DFT results

At the DFT (LDA) level, Ag2Ca (space group No. 74) shows an average DOS within approximately ±0.2 eV of the Fermi level of 0.363 states/eV per atom.